{"formula": "gaseous ZnEt(SiMe3)⁺", "case": "doublet, cation of: ethyl(trimethylsilyl)zinc", "xc": "ωB97X-D3(BJ)", "charge on the Zn atom from Hirshfeld population analysis (HPA) [e]": 0.48, "Hirshfeld charge of the ethyl ligand [e]": 0.11, "Hirshfeld charge on the trimethylsilyl ligand [e]": 0.41, "Hirshfeld spin population on the Zn atom": 0.15, "spin population (Hirshfeld) of the ethyl fragment": 0.42, "Hirshfeld spin population on the trimethylsilyl ligand": 0.42}
{"formula": "gaseous ZnEt(NH2)", "case": "name: amido(ethyl)zinc", "xc": "ωB97X-D3(BJ)", "charge on the Zn atom from Hirshfeld population analysis (HPA) [e]": 0.51, "Hirshfeld charge of the ethyl ligand [e]": -0.23, "net Hirshfeld charge on the amido (NH2) group [e]": -0.28}
{"formula": "gaseous ZnCl2(OMe2)", "case": "name: dichloro(dimethyl ether)zinc", "xc": "ωB97X-D3(BJ)", "charge on the Zn atom from Hirshfeld population analysis (HPA) [e]": 0.50, "Hirshfeld charge on each Cl atom [e]": -0.33, "Hirshfeld charge on the dimethyl ether ligand [e]": 0.16}
{"formula": "gaseous Zn(NHtBu)2⁻", "case": "doublet, anion of: bis(tert-butylamido)zinc", "xc": "ωB97X-D3(BJ)", "remark": "the ion is at best metastable", "charge on the Zn atom from Hirshfeld population analysis (HPA) [e]": 0.08, "least positive Hirshfeld charge on one tert-butylamido ligand [e]": -0.55, "most positive Hirshfeld charge on one tert-butylamido ligand [e]": -0.53, "Hirshfeld spin population on the Zn atom": 0.69, "lowest Hirshfeld spin population on one tert-butylamido ligand": 0.11, "highest Hirshfeld spin population on one tert-butylamido ligand": 0.19}
{"formula": "gaseous Zn(OH)(dmap)⁻", "case": "doublet, anion of: (1-dimethylamino-2-propoxo)(hydroxo)zinc", "xc": "ωB97X-D3(BJ)", "remark": "the ion is at best metastable", "charge on the Zn atom from Hirshfeld population analysis (HPA) [e]": 0.04, "Hirshfeld charge of the hydroxo ligand [e]": -0.45, "Hirshfeld charge on the 1-dimethylamino-2-propoxo ligand [e]": -0.59, "Hirshfeld spin population on the Zn atom": 0.77, "unpaired spin population on the hydroxyl ligand from Hirshfeld analysis": 0.09, "Hirshfeld spin population on the 1-dimethylamino-2-propoxo ligand": 0.14}
{"formula": "gaseous Zn(NEtMe)2⁻", "case": "doublet, anion of: bis(ethylmethylamido)zinc", "xc": "ωB97X-D3(BJ)", "remark": "the ion is at best metastable", "charge on the Zn atom from Hirshfeld population analysis (HPA) [e]": 0.11, "least positive Hirshfeld charge on one ethylmethylamido ligand [e]": -0.56, "most positive Hirshfeld charge on one ethylmethylamido ligand [e]": -0.54, "Hirshfeld spin population on the Zn atom": 0.71, "lowest Hirshfeld spin population on one ethylmethylamido ligand": 0.12, "highest Hirshfeld spin population on one ethylmethylamido ligand": 0.17}
{"formula": "gaseous Zn(NHtBu)⁺", "case": "singlet, cation of: (tert-butylamido)zinc", "xc": "ωB97X-D3(BJ)", "remark": "the ion is at best metastable", "charge on the Zn atom from Hirshfeld population analysis (HPA) [e]": 0.84, "Hirshfeld charge on the tert-butylamido ligand [e]": 0.16}
{"formula": "gaseous ZnMe(O2CH)⁺", "case": "doublet, cation of: (formato)(methyl)zinc", "xc": "ωB97X-D3(BJ)", "charge on the Zn atom from Hirshfeld population analysis (HPA) [e]": 0.81, "charge on the methyl ligand from Hirshfeld population analysis [e]": 0.34, "Hirshfeld charge on the formato ligand [e]": -0.15, "Hirshfeld spin population on the Zn atom": 0.20, "spin population on the CH₃ ligand from Hirshfeld analysis": 0.72, "Hirshfeld spin population on the formato ligand": 0.08}
{"formula": "gaseous ZnFBr⁻", "case": "doublet, anion of: bromofluorozinc", "xc": "ωB97X-D3(BJ)", "charge on the Zn atom from Hirshfeld population analysis (HPA) [e]": 0.02, "charge on the F atom from Hirshfeld population analysis (HPA) [e]": -0.49, "charge on the Br atom from Hirshfeld population analysis (HPA) [e]": -0.53, "Hirshfeld spin population on the Zn atom": 0.81, "Hirshfeld spin population on the F atom": 0.07, "Hirshfeld spin population on the Br atom": 0.12}
{"formula": "gaseous ZnClBr", "case": "name: bromochlorozinc", "xc": "ωB97X-D3(BJ)", "charge on the Zn atom from Hirshfeld population analysis (HPA) [e]": 0.53, "charge on the Cl atom from Hirshfeld population analysis (HPA) [e]": -0.28, "charge on the Br atom from Hirshfeld population analysis (HPA) [e]": -0.25}
{"formula": "gaseous ZnEt(iPr)", "case": "name: ethyl(isopropyl)zinc", "xc": "ωB97X-D3(BJ)", "charge on the Zn atom from Hirshfeld population analysis (HPA) [e]": 0.48, "Hirshfeld charge of the ethyl ligand [e]": -0.24, "net charge on the isopropyl ligand from Hirshfeld population analysis [e]": -0.24}
{"formula": "gaseous ZnEt2(NH3)⁻", "case": "doublet, in loosely held pieces, anion of: amminediethylzinc", "xc": "ωB97X-D3(BJ)", "remark": "more diffuse functions might bind the anion more; the ion is at best metastable", "charge on the Zn atom from Hirshfeld population analysis (HPA) [e]": -0.01, "Hirshfeld spin population on the Zn atom": 0.63}
{"formula": "gaseous ZnMe(nPr)", "case": "name: methyl(propyl)zinc", "xc": "ωB97X-D3(BJ)", "charge on the Zn atom from Hirshfeld population analysis (HPA) [e]": 0.47, "charge on the methyl ligand from Hirshfeld population analysis [e]": -0.24, "Hirshfeld charge on the propyl ligand [e]": -0.23}
{"formula": "gaseous Zn(OH)(Me-amd)", "case": "name: (N,N'-dimethylacetamidinato)(hydroxo)zinc", "xc": "ωB97X-D3(BJ)", "charge on the Zn atom from Hirshfeld population analysis (HPA) [e]": 0.55, "Hirshfeld charge of the hydroxo ligand [e]": -0.35, "Hirshfeld charge on the N,N'-dimethylacetamidinato ligand [e]": -0.20}
{"formula": "gaseous ZnH(vinyl)⁻", "case": "doublet, anion of: hydrido(vinyl)zinc", "xc": "ωB97X-D3(BJ)", "remark": "more diffuse functions might bind the anion more; the ion is at best metastable", "charge on the Zn atom from Hirshfeld population analysis (HPA) [e]": -0.21, "Hirshfeld atomic charge of the terminal H on the Zn centre [e]": -0.26, "vinyl ligand charge (Hirshfeld) [e]": -0.53, "Hirshfeld spin population on the Zn atom": 0.77, "integrated spin density on the monoatomic H ligand of the central Zn (Hirshfeld partitioning)": 0.06, "Hirshfeld spin density on the vinyl ligand": 0.17}
{"formula": "gaseous ZnHBr⁻", "case": "doublet, anion of: bromohydridozinc", "xc": "ωB97X-D3(BJ)", "charge on the Zn atom from Hirshfeld population analysis (HPA) [e]": -0.18, "charge on the H atom from Hirshfeld population analysis (HPA) [e]": -0.26, "charge on the Br atom from Hirshfeld population analysis (HPA) [e]": -0.57, "Hirshfeld spin population on the Zn atom": 0.79, "Hirshfeld spin population on the H atom": 0.12, "Hirshfeld spin population on the Br atom": 0.09}
{"formula": "gaseous ZnEt(NMe2)⁻", "case": "doublet, anion of: (dimethylamido)(ethyl)zinc", "xc": "ωB97X-D3(BJ)", "remark": "the ion is at best metastable", "charge on the Zn atom from Hirshfeld population analysis (HPA) [e]": -0.01, "Hirshfeld charge of the ethyl ligand [e]": -0.44, "partial charge of the N(CH₃)₂ ligand by Hirshfeld partitioning [e]": -0.55, "Hirshfeld spin population on the Zn atom": 0.73, "spin population (Hirshfeld) of the ethyl fragment": 0.15, "NMe2 Hirshfeld spin population": 0.12}
{"formula": "gaseous ZnCl2(AsH3)⁻", "case": "doublet, anion of: (arsine)dichlorozinc", "xc": "ωB97X-D3(BJ)", "charge on the Zn atom from Hirshfeld population analysis (HPA) [e]": 0.04, "Hirshfeld charge on each Cl atom [e]": -0.49, "Hirshfeld charge on the arsine ligand [e]": -0.07, "Hirshfeld spin population on the Zn atom": 0.78, "Hirshfeld spin population per Cl atom": 0.09, "Hirshfeld spin population on the arsine ligand": 0.05}
{"formula": "gaseous ZnFBr⁺", "case": "doublet, cation of: bromofluorozinc", "xc": "ωB97X-D3(BJ)", "charge on the Zn atom from Hirshfeld population analysis (HPA) [e]": 0.81, "charge on the F atom from Hirshfeld population analysis (HPA) [e]": -0.29, "charge on the Br atom from Hirshfeld population analysis (HPA) [e]": 0.48, "Hirshfeld spin population on the Zn atom": 0.03, "Hirshfeld spin population on the F atom": 0.00, "Hirshfeld spin population on the Br atom": 0.97}
{"formula": "gaseous ZnMePh⁻", "case": "doublet, anion of: methyl(phenyl)zinc", "xc": "ωB97X-D3(BJ)", "remark": "the ion is at best metastable", "charge on the Zn atom from Hirshfeld population analysis (HPA) [e]": -0.02, "charge on the methyl ligand from Hirshfeld population analysis [e]": -0.43, "Hirshfeld charge on the phenyl ligand [e]": -0.55, "Hirshfeld spin population on the Zn atom": 0.72, "spin population on the CH₃ ligand from Hirshfeld analysis": 0.13, "Hirshfeld spin population on the phenyl ligand": 0.15}
{"formula": "gaseous ZnCpMe⁻", "case": "doublet, rearranged, anion of: (cyclopentadienyl)(methyl)zinc", "xc": "ωB97X-D3(BJ)", "remark": "the ion is at best metastable", "charge on the Zn atom from Hirshfeld population analysis (HPA) [e]": 0.05, "Hirshfeld spin population on the Zn atom": 0.70}
{"formula": "gaseous ZnMeI⁺", "case": "doublet, cation of: iodo(methyl)zinc", "xc": "ωB97X-D3(BJ)", "charge on the Zn atom from Hirshfeld population analysis (HPA) [e]": 0.59, "charge on the methyl ligand from Hirshfeld population analysis [e]": -0.04, "charge on the I atom from Hirshfeld population analysis (HPA) [e]": 0.45, "Hirshfeld spin population on the Zn atom": 0.03, "spin population on the CH₃ ligand from Hirshfeld analysis": 0.00, "Hirshfeld spin population on the I atom": 0.98}
{"formula": "gaseous ZnHF", "case": "name: fluorohydridozinc", "xc": "ωB97X-D3(BJ)", "charge on the Zn atom from Hirshfeld population analysis (HPA) [e]": 0.52, "charge on the H atom from Hirshfeld population analysis (HPA) [e]": -0.13, "charge on the F atom from Hirshfeld population analysis (HPA) [e]": -0.39}
{"formula": "gaseous Zn(EtCp)⁻", "case": "singlet, in loosely held pieces, anion of: (ethylcyclopentadienyl)zinc", "xc": "ωB97X-D3(BJ)", "charge on the Zn atom from Hirshfeld population analysis (HPA) [e]": -0.18}
{"formula": "gaseous Zn(OH)(Me-amd)⁻", "case": "doublet, anion of: (N,N'-dimethylacetamidinato)(hydroxo)zinc", "xc": "ωB97X-D3(BJ)", "remark": "the ion is at best metastable", "charge on the Zn atom from Hirshfeld population analysis (HPA) [e]": 0.02, "Hirshfeld charge of the hydroxo ligand [e]": -0.49, "Hirshfeld charge on the N,N'-dimethylacetamidinato ligand [e]": -0.53, "Hirshfeld spin population on the Zn atom": 0.75, "unpaired spin population on the hydroxyl ligand from Hirshfeld analysis": 0.10, "Hirshfeld spin population on the N,N'-dimethylacetamidinato ligand": 0.15}
{"formula": "gaseous Zn(OSiMe3)⁻", "case": "singlet, anion of: (trimethylsiloxo)zinc", "xc": "ωB97X-D3(BJ)", "charge on the Zn atom from Hirshfeld population analysis (HPA) [e]": -0.30, "Hirshfeld charge on the trimethylsiloxo ligand [e]": -0.70}
{"formula": "gaseous ZnCl(hmds)", "case": "name: (bis(trimethylsilyl)amido)chlorozinc", "xc": "ωB97X-D3(BJ)", "charge on the Zn atom from Hirshfeld population analysis (HPA) [e]": 0.56, "charge on the Cl atom from Hirshfeld population analysis (HPA) [e]": -0.31, "Hirshfeld charge on the bis(trimethylsilyl)amido ligand [e]": -0.25}
{"formula": "gaseous ZnPh⁻", "case": "singlet, anion of: phenylzinc", "xc": "ωB97X-D3(BJ)", "charge on the Zn atom from Hirshfeld population analysis (HPA) [e]": -0.38, "Hirshfeld charge on the phenyl ligand [e]": -0.62}
{"formula": "gaseous ZnMe2(NMe3)⁺", "case": "doublet, cation of: dimethyl(trimethylamine)zinc", "xc": "ωB97X-D3(BJ)", "charge on the Zn atom from Hirshfeld population analysis (HPA) [e]": 0.54, "least positive partial charge on a single methyl ligand from Hirshfeld population analysis [e]": -0.09, "most positive Hirshfeld charge of an individual coordinated methyl group [e]": 0.13, "Hirshfeld charge on the trimethylamine ligand [e]": 0.42, "Hirshfeld spin population on the Zn atom": 0.13, "lowest net spin Nα − Nβ on one Me ligand (Hirshfeld partitioning)": 0.17}
{"formula": "gaseous Zn(CF3)⁺", "case": "singlet, cation of: (trifluoromethyl)zinc", "xc": "ωB97X-D3(BJ)", "charge on the Zn atom from Hirshfeld population analysis (HPA) [e]": 0.87, "Hirshfeld charge on the CF₃ group [e]": 0.13}
{"formula": "gaseous Zn(OH)(acac)⁻", "case": "doublet, anion of: (acetylacetonato)(hydroxo)zinc", "xc": "ωB97X-D3(BJ)", "charge on the Zn atom from Hirshfeld population analysis (HPA) [e]": 0.52, "Hirshfeld charge of the hydroxo ligand [e]": -0.42, "stockholder (Hirshfeld) charge of the coordinated acetylacetonate [e]": -1.10, "Hirshfeld spin population on the Zn atom": 0.01, "unpaired spin population on the hydroxyl ligand from Hirshfeld analysis": 0.00, "Hirshfeld spin population on the acetylacetonato ligand": 0.99}
{"formula": "gaseous ZnH(NH2)⁺", "case": "doublet, cation of: amidohydridozinc", "xc": "ωB97X-D3(BJ)", "charge on the Zn atom from Hirshfeld population analysis (HPA) [e]": 0.67, "Hirshfeld atomic charge of the terminal H on the Zn centre [e]": -0.06, "net Hirshfeld charge on the amido (NH2) group [e]": 0.39, "Hirshfeld spin population on the Zn atom": 0.04, "integrated spin density on the monoatomic H ligand of the central Zn (Hirshfeld partitioning)": -0.01, "amido ligand spin population (Hirshfeld)": 0.96}